Simulation summary

[r²SCAN] low-density a-InGaZnO₄ (ρ = 5.24 g/cm³), In atom (bonded to 5 O; 3.09 Å from the defect) at interstitial H (charge +1; as a hydroxyl; nearest metals Zn at 2.4 Å, In at 2.6 Å, In at 2.9 Å, In at 3.1 Å and Ga at 3.2 Å) (remark: not checked against measurements; a learned potential made the glass; without the cell's charged background, about 0.2 eV higher per unit of positive charge; with the core hole its sign may differ): initial-state In 1s binding-energy shift (relative to its element's mean in the defect-free film) = -0.10 eV, initial-state In 1s binding-energy shift (relative to the same atom without the defect) = 0.15 eV